| crystal | space group | system | functional | remark | result |
|---|---|---|---|---|---|
| trigonal In2GaP3 | P3m1, #156 | sheared by +3.6% between the [1-100] and [11-20] axes | PBEsol | - | energy relative to the unstrained cell 3.789 meV/atom; shear stress 1.427 GPa |
| marcasite-type RuSb2 | Pnnm, #58 | +1.5% biaxial strain in (100), no Poisson relaxation | PBE | - | energy relative to the unstrained cell 7.552 meV/atom; mean in-plane stress, positive in tension 3.503 GPa |
| Li3Cd | Fm-3m | -0.75% uniaxial strain along [111] | LDA | - | energy relative to the unstrained cell 0.141 meV/atom; uniaxial stress, positive in tension -0.441 GPa |
| hexagonal SiO2 | P6422, #181 | +1.5% [1-100] uniaxial strain | PET-OMAD-S (machine-learned potential) | - | energy relative to the unstrained cell 1.194 meV/atom; uniaxial stress, positive in tension 1.845 GPa |
| rhombohedral Li2NbBiO6 | R3, #146 | -1.6% [1-100] uniaxial strain | SevenNet-0 (machine-learned potential) | - | energy relative to the unstrained cell 0.877 meV/atom; uniaxial stress, positive in tension -1.332 GPa |
| β-Sn3N4 | P63/m | -3% uniaxial strain along [0001] | PBE | - | energy relative to the unstrained cell 10.71 meV/atom; uniaxial stress, positive in tension -6.653 GPa |
| Co7Ni | Pmm2 | -1.5% biaxial strain in the (001) plane | PET-OMat-S (machine-learned potential) | - | energy relative to the unstrained cell 5.014 meV/atom; mean in-plane stress, positive in tension -4.939 GPa |
| C | - | sheet, -1.2% biaxial strain in its plane | PBEsol | - | energy relative to the unstrained cell 10.60 meV/atom; mean in-plane stress, positive in tension -5.404 N/m |
| NiAs-type PtSb | P63/mmc | -1% biaxial strain in the (11-20) plane | PET-OMAD-S (machine-learned potential) | - | energy relative to the unstrained cell 2.545 meV/atom; mean in-plane stress, positive in tension -1.950 GPa |
| tetragonal Ca3Cu2O4Cl2 | I4/mmm, #139 | +1% biaxial strain in (001), no Poisson relaxation | PBEsol | - | energy relative to the unstrained cell 2.774 meV/atom; mean in-plane stress, positive in tension 3.080 GPa |
| AuTe2I | Pmma | +3% shear strain between [010] and [100] | PBE | - | energy relative to the unstrained cell 0.258 meV/atom; shear stress 0.095 GPa |
| hexagonal Rb5CuSe3 | P-62m, #189 | +3% biaxial strain in (11-20), no Poisson relaxation | r2SCAN | - | energy relative to the unstrained cell 5.401 meV/atom; mean in-plane stress, positive in tension 0.686 GPa |
| orthorhombic CaPbNb2O6 | Amm2, #38 | -4.5% [100] uniaxial strain, lateral dimensions fixed | SevenNet-l3i5 (machine-learned potential) | - | energy relative to the unstrained cell 28.55 meV/atom; uniaxial stress, positive in tension -15.02 GPa |
| orthorhombic ordered Hf0.25Ti0.75O2 | C222, #21 | under biaxial strain of -1.5% in the (100) plane | GFN1-xTB (tight binding) | - | energy relative to the unstrained cell 2.956 meV/atom; mean in-plane stress, positive in tension -2.964 GPa |
| WMo | Cmme | +2% biaxial strain in the (100) plane | PBEsol | doubtful | energy relative to the unstrained cell 19.56 meV/atom |
| tetragonal ordered Ta0.25Nb0.75Co2 | P-4m2, #115 | -3% biaxial strain in (001), no Poisson relaxation | MACE-MPA-0 (machine-learned potential) | - | energy relative to the unstrained cell 41.27 meV/atom; mean in-plane stress, positive in tension -18.86 GPa |
| hexagonal ordered Si0.25Ge0.75 | P-6m2, #187 | +2% [1-100] uniaxial strain | LDA | - | energy relative to the unstrained cell 3.944 meV/atom; uniaxial stress, positive in tension 2.962 GPa |
| ZrMo2O8 | - | sheet, +3.2% uniaxial strain in its plane, at right angles to a shortest lattice vector, other dimensions held | PBEsol | - | energy relative to the unstrained cell 4.505 meV/atom; uniaxial stress, positive in tension 1.978 N/m |
| ReO3-type WO3 | - | -3% [110] uniaxial strain, lateral dimensions fixed | vdW-DF-C09 | - | energy relative to the unstrained cell 17.36 meV/atom; uniaxial stress, positive in tension -13.64 GPa |
| MgO | Fm-3m | -1.6% biaxial strain in the (001) plane | rigid-ion Morse (force field) | - | energy relative to the unstrained cell 5.327 meV/atom; mean in-plane stress, positive in tension -5.830 GPa |
| tetragonal Ba2TiTaO6 | P4/mmm, #123 | +1.6% [001] uniaxial strain | PET-OMat-S (machine-learned potential) | - | energy relative to the unstrained cell 2.143 meV/atom; uniaxial stress, positive in tension 3.086 GPa |
| ordered MoS1.5Se0.5 | - | isolated sheet, biaxial in-plane strain ε = +0.5% | PET-MAD-S 1.6 (machine-learned potential) | - | energy relative to the unstrained cell 0.728 meV/atom; mean in-plane stress, positive in tension 0.768 N/m |
| orthorhombic Ta2O5 | Cmmm, #65 | +4.5% [001] uniaxial strain, lateral dimensions fixed | PET-OMat-S+D3(BJ) (machine-learned potential) | - | energy relative to the unstrained cell 54.87 meV/atom; uniaxial stress, positive in tension 26.00 GPa |
| monoclinic GeBiSbTe4 | P2, #3 | under biaxial strain of +2.4% in the (001) plane | SevenNet-l3i5 (machine-learned potential) | - | energy relative to the unstrained cell 3.648 meV/atom; mean in-plane stress, positive in tension 0.701 GPa |
| orthorhombic Cs2CuNbSe4 | Fddd, #70 | +4.5% [001] uniaxial strain | PBEsol | - | energy relative to the unstrained cell 3.263 meV/atom; uniaxial stress, positive in tension 0.724 GPa |
| MoC | P3m1 | +1.5% biaxial strain in the (0001) plane | PET-OMat-S (machine-learned potential) | - | energy relative to the unstrained cell 8.708 meV/atom; mean in-plane stress, positive in tension 7.445 GPa |
| orthorhombic Ta3W2C5 | Immm, #71 | under biaxial strain of -0.5% in the (001) plane | MACE-MPA-0 (machine-learned potential) | - | energy relative to the unstrained cell 1.103 meV/atom; mean in-plane stress, positive in tension -3.260 GPa |
| TiBiFe2O6 | R3 | -2.25% uniaxial strain along [0001] | SevenNet-0 (machine-learned potential) | not the ground state | energy relative to the unstrained cell 1.923 meV/atom; uniaxial stress, positive in tension -2.260 GPa |
| hexagonal Mg2ZnO3 | P-6m2, #187 | +1% biaxial strain in (0001), no Poisson relaxation | PET-OMAD-S (machine-learned potential) | - | energy relative to the unstrained cell 2.075 meV/atom; mean in-plane stress, positive in tension 2.920 GPa |
| GaAlP2 | P3m1 | +1% uniaxial strain along [1-100] | PBE | - | energy relative to the unstrained cell 0.828 meV/atom; uniaxial stress, positive in tension 1.267 GPa |
| Ag3In2Sn | P4/mmm | +2.25% uniaxial strain along [100] | MACE-MPA-0 (machine-learned potential) | - | energy relative to the unstrained cell 0.683 meV/atom; uniaxial stress, positive in tension 0.426 GPa |
| AlB3P4 | P-43m | +1% uniaxial strain along [111] | GFN1-xTB (tight binding) | - | energy relative to the unstrained cell 0.940 meV/atom; uniaxial stress, positive in tension 2.100 GPa |